Crystal  Space group  System  Theory  Remark  Result
amorphous InGaZnO4 quenched at 3 K/ps  -  Zn atom (bonded to 4 O and 1 H; to 5 O without the defect; 1.76 Å from the defect) at an O vacancy holding one H (charge -1; as H on metal; the missing O was bonded to 1 In, 1 Ga and 1 Zn; nearest metals In at 1.7 Å, Ga at 1.8 Å, Zn at 2.1 Å, Zn at 2.8 Å and Ga at 3.1 Å)  r²SCAN  not checked against measurements; a learned potential made the glass; metals trap two of the electrons, and in HSE06 such forms are almost never as stable as charge +1; without the cell's charged background, about 0.2 eV higher per unit of positive charge; with the core hole its sign may differ  Zn 1s binding energy shift in the initial-state approximation, relative to the Zn mean in the pristine film 0.14 eV; change in the atom's initial-state Zn 1s binding energy on introducing the defect -0.03 eV
bare W(110) surface  -  Cl atom (bonded to 3 W of the surface) of the adsorbed product of the step MoO2Cl2 → MoO2Cl* + Cl*, coverage 0.88 per nm²  RPBE ΔSCF on r²SCAN+rVV10 geometries  not checked against measurements; the product may have lower forms  Cl 2p3/2 core-level shift (CLS) from Cl bound to Mo in gas-phase MoO2Cl2 after conversion to the vacuum scale by adding the adsorbate-free surface's work function -2.16 eV
surface reaction MoH(ads) → Mo(ads) + H(ads) on Si-terminated t-MoSi2(112), t = tetragonal  -  -  RPBE//rev-vdW-DF2  this method puts whole depositions too far uphill  reaction energy with each species adsorbed separately -0.16 eV
diamond cubic Si  Fd-3m  Te on Si's site next to a vacancy of Si, net spin 1 μB at charge +1 and 2 μB at charge 0  HSE06  the spin is unsure; the carrier changes its orbital on the way; such barriers missed their lab check, and real ones can be far lower  Marcus barrier height for electron trapping at the defect with charge +1 0.17 eV; activation barrier for capture of a hole at charge 0, Marcus model 0.08 eV
the gas-phase dissociative electron attachment e⁻ + CFClI2 → CFClI + I⁻  -  -  PBE0-D3(BJ)//ωB97X-D3(BJ)  not checked against measurements  thermochemical threshold at 0 K -1.22 eV
isolated neutral Ne–La atom pair  -  lowest electronic state found, spin-unrestricted  scalar-relativistic r²SCAN  spin-contaminated, so the true ground state's may differ  number of unpaired electrons (nα − nβ) at r = 1.4 Å 1; number of unpaired electrons (nα − nβ) at r = 1.5 Å 1; number of unpaired electrons (nα − nβ) at r = 1.6 Å 1; number of unpaired electrons (nα − nβ) at r = 2 Å 1; number of unpaired electrons (nα − nβ) at r = 2.2 Å 1; number of unpaired electrons (nα − nβ) at r = 2.4 Å 1
aluminium nitride (AlN)  P6_3mc  ordered alloy with Ca substituting for 1 of 8 Al atoms, wurtzite structure, neutral Al7CaN8 cell of symmetry Cm  PBEsol  -  mean lattice parameter ⟨a⟩ (host-cell basis) 3.188 Å; mean lattice constant b (of the host's cell) 3.176 Å; average lattice parameter c referred to the host unit cell 5.102 Å; mean cell angle β (of the host's cell) 90.69 degrees; mean cell angle γ (of the host's cell) 119.87 degrees
SiH2Cl2 adsorbed on the clean TiN(100) surface  -  coverage 0.86 per nm², reacted: split into SiH2Cl (on Ti) and Cl (on Ti), 1 Si-Cl bond opened  r²SCAN+rVV10  this method missed its lab check; other products may be lower  reaction energy for chemisorption from the gas, with reaction at the surface (negative = exothermic) -1.94 eV
isolated neutral Zn–Ag atom pair  -  lowest electronic state found, head-on collision, by centre-of-mass energy  scalar-relativistic Hartree-Fock  not checked against measurements  distance of closest approach at 1000 eV 0.619 Å; distance of closest approach at 3000 eV 0.4487 Å
one absorbed water molecule (undissociated or split into a hydroxyl pair) in an amorphous oxide with cation ratio In:Ga:Zn = 1:2:1  -  mean over sites beside voids, Fermi level at the conduction band minimum, against water vapour  DD-PBE0  a learned potential made the glass; not checked against measurements, and a related check on crystals missed; without dispersion  formation energy (charge 0, as two hydroxyls) -0.96 eV; formation energy (charge 0, as a whole molecule) -0.43 eV
gas-phase dissociative ionization e⁻ + ZnEt(SH) → Zn(SH) + C2H5⁺ + 2 e⁻  -  -  ωB97M-V//ωB97X-D3(BJ)  not checked against measurements  thermochemical threshold at 0 K 10.87 eV
fluorinated bixbyite Y2O3(111), with 3.1 F per nm²  -  reaction Y* + 3 F* + 2 CH4(g) → Y vacancy + YF(CH3)2(g) + 2 HF(g) at a top Y atom (originally bonded to 3 O and 3 F), 1.94 nm² cell  HSE06-D3(BJ)//r²SCAN+rVV10  r2SCAN+rVV10 missed its lab check on which materials etch  net reaction energy per atom removed 13.82 eV
antipolar orthorhombic (Pbca) Hf0.5Zr0.5O2 with Gd on 6.25% of the cation sites and compensating vacancies on 1.56% of the O sites  -  clamped to the polar phase's (001) plane at 0% biaxial strain, in its own lowest orientation, one quasi-random Hf15Zr15Gd2O63 cell  r²SCAN  not checked against measurements  min(apc, bpc, cpc) 5.070 Å; second-longest pseudocubic lattice parameter 5.099 Å; longest edge of the pseudocubic cell 5.284 Å
the gas-phase ion-pair formation e⁻ + WOCl2 → WCl2⁺ + O⁻ + e⁻  -  -  B2GP-PLYP-D3(BJ)//ωB97X-D3(BJ)  not checked against measurements; a ground state's spin is unsure  thermochemical threshold at 0 K 14.44 eV
gas-phase dissociative ionization e⁻ + GeHMe3 → GeHMe2 + CH3⁺ + 2 e⁻  -  -  B2GP-PLYP-D3(BJ)//ωB97X-D3(BJ)  not checked against measurements  thermochemical threshold at 0 K 13.13 eV
Mg+Nb co-substituted rocksalt GaN (cation-site fractions: 25% Mg, 12.5% Nb)  -  stress-free, one quasi-random Ga30Mg12Nb6N48 cell  LDA  the same calculation in r2SCAN+rVV10 missed its lab check  energy difference from the wurtzite phase, E − E_wurtzite 349.3 meV per formula unit
titanium diantimonide (TiSb2)  I4/mcm  r2SCAN structure  HSE06  -  Sharvin conductance per unit area through the (001) plane 0.116 ×10¹⁵ S/m²; Sharvin conductance per unit area through the (100) plane 0.0962 ×10¹⁵ S/m²; Sharvin conductance per unit area through the (110) plane 0.0951 ×10¹⁵ S/m²; Sharvin conductance per unit area through the (101) plane 0.112 ×10¹⁵ S/m²; Sharvin conductance per unit area through the (111) plane 0.111 ×10¹⁵ S/m²
O-covered Al(110) at a coverage of 1.1 O atoms/nm², starting from the clean surface  -  0.90 nm² cell  RPBE//r²SCAN+rVV10  r2SCAN+rVV10 missed its lab check on level shifts  electronic work function 3.96 eV; Δφ vs. the unmodified surface -0.06 eV
elementary step AlBr2* + * → AlBr* + Br* on Al3Ta(110) with Al termination  -  -  r²SCAN+rVV10//rev-vdW-DF2  the same calculation in rev-vdW-DF2 missed its lab check  activation energy from the adsorbed reactant 0.70 eV
tetragonal (P42/nmc) Hf0.5Zr0.5O2 with Y on 6.25% of the cation sites and F on 3.12% of the anion sites  -  stress-free, one quasi-random Hf15Zr15Y2O62F2 cell  HSE06 on r²SCAN+rVV10 geometries  not checked against measurements  top of the occupied states relative to that of the polar Pca2_1 phase, anion-aligned -0.15 eV; lowest unoccupied level relative to that of the polar Pca21 phase, aligned at the anions 0.07 eV
Cl-elimination step cyclo[C(CH2CH3)(SiCl2)CHCHCHCH]* → cyclo[C(CH2CH3)(SiCl)CHCHCHCH]* + Cl* on a NiSi(111) slab with Ni/Si termination  -  -  r²SCAN+rVV10//rev-vdW-DF2  the same calculation in rev-vdW-DF2 missed its lab check; the saddle has no imaginary mode on a rigid slab; the barrier may be too low, as DFT didn't follow the whole path  activation energy from the adsorbed reactant 0.18 eV
HfF4(100) + 1 HfF4 unit  -  reaction Hf* + 4 F* + 4 HCl(g) → HfCl4(g) + 4 HF(g) at the added Hf atom (originally bonded to 6 F), 1.52 nm² cell  RPBE//r²SCAN+rVV10  r2SCAN+rVV10 missed its lab check on which materials etch  net reaction energy per atom removed 0.77 eV
Cu in place of Ni at the Σ = 7 (321) symmetric tilt grain boundary (tilt axis [-111]) in CsCl-type NiAl  -  one solute atom per 0.92 nm²  PBEsol  not checked against measurements  free-surface minus interface segregation energy per solute atom (Rice-Wang, negative = embrittling), with the most stable site on either fracture surface -0.20 eV
elementary step MoO2Br* + * → MoOBr* + O* on Mo3Si(110) with Si termination  -  -  RPBE//rev-vdW-DF2  this method puts whole depositions too far uphill  reaction energy with each species adsorbed separately 0.07 eV
bare monoclinic HfO2(-111)  -  ordered monolayer of the amine C4H11N (R-NH2 → RNH2*, R = butyl), 4.58 molecules per nm², 2 per cell  rev-vdW-DF2  this kind of calculation missed its lab check  SAM thickness (uncoated surface's top atom to molecules' top atom, H atoms excluded) 5.8 Å
Si(001) 2x1 (rest of the surface covered with H)  -  reaction F* + H* → HF(g) (recombinative desorption) at the two atoms of one dimer (Si-F and Ge-H), 2.36 nm² cell  r²SCAN+rVV10  -  zero-point correction to the activation barrier -0.04 eV; zero-point correction to the reaction energy (to the separated products) -0.03 eV
a shorted capacitor of polar (Pca21) Hf0.5Zr0.5O2 (001) between Ni(001) electrodes  -  8 cation planes thick, ordered alloy, fcc Ni strained to fit the film, abrupt single-domain model, polarization counted from cubic fluorite, planes counted from the interface that the polarization points away from  r²SCAN+rVV10  not checked against measurements  layer-averaged cation Bader charge (cation layer 1) 2.58 e; layer-averaged cation Bader charge (cation layer 2) 2.67 e; layer-averaged cation Bader charge (cation layer 3) 2.67 e; layer-averaged cation Bader charge (cation layer 4) 2.67 e; layer-averaged cation Bader charge (cation layer 5) 2.67 e; layer-averaged cation Bader charge (cation layer 6) 2.67 e
Cl in place of one Ta atom in the top plane of the Ta(110) surface  -  Cl relaxes off the site  rev-vdW-DF2  -  signed vertical distance of Cl above the clean slab's top atoms 1.50 Å; Cl offset from the lattice site 2.07 Å; distance from the chlorine atom to its nearest tantalum neighbor 2.51 Å; Bader charge on Cl -0.71 e; largest shift in a host atom's position 0.20 Å
In-Ga-Zn oxide (amorphous, 10:1:1 metal atomic ratio)  -  In atom (bonded to 5 O and 1 H; to 6 O without the defect; 2.31 Å from the defect) at an O vacancy holding one H (charge +1; as H on metal; the missing O was bonded to 4 In; nearest metals In at 2.2 Å, In at 2.2 Å, In at 2.3 Å, In at 2.3 Å and In at 3.4 Å)  r²SCAN  not checked against measurements; a learned potential made the glass; without the cell's charged background, about 0.2 eV higher per unit of positive charge; with the core hole its sign may differ  In 1s binding energy shift in the initial-state approximation, relative to the In mean in the pristine film 0.25 eV; change in the atom's initial-state In 1s binding energy on introducing the defect 0.39 eV
the aqueous cleavage of the Si-O bond of Si(OSiH3)2(CH3)-OSiH3 (a cluster model of a low-k organosilicate) by water (helped by H2PO4⁻)  -  3 further explicit waters, etchant at 1 mol/L, associative path  r²SCAN-D4/SMD//B3LYP-D4  this method missed its lab check; in ωB97M-V/SMD it lies below a neighboring minimum, so is no barrier from that side  Gibbs energy ΔG of transition state 2 (transfer of hydrogen) relative to the infinitely separated reactants at 25 °C 65.8 kJ/mol
β-gallia  C2/m  Sb dopant on a Ga site (Sb_Ga), octahedral Ga site, neutral  HSE06  -  distance between Sb and its 2 nearest O neighbours 2.11 Å; force constant k of the Sb–O stretch (2 nearest O atoms) 6.0 eV/Å²; 3rd shortest Sb–O interatomic distance 2.16 Å; Sb–O bond-stretching force constant k (3rd closest O atom) 3.4 eV/Å²; 4th shortest Sb–O interatomic distance 2.23 Å; spring constant along the line from antimony to the 4th closest oxygen atom 1.8 eV/Å²
sapphire (aluminium oxide)  -  vacancy-C pair (V_Al–C_Al), charge +1, spin 3/2, about C1 symmetry, nucleus: Al with 6 O at 1.89 to 1.95 Å, part of the defect, 3.71 Å from the atom with the most spin  HSE06  a state with opposed spins is lower; the ground state is unsure; the isotropic part lacks core polarization  ²⁷Al isotropic hyperfine coupling constant -0.11 MHz; ²⁷Al anisotropic hyperfine constant b (A∥ = a + 2b) 0.18 MHz